DFT results

Crystal, Symmetry, Method, Energy above the convex hull [meV atom⁻¹], Cohesive energy (E_coh) [eV atom⁻¹], Density [g cm⁻³], Formation energy per atom including spin-orbit coupling [eV atom⁻¹]
Cs2TaNiS4, Fddd, r2SCAN+rVV10, 9, 4.67, 4.45, -1.277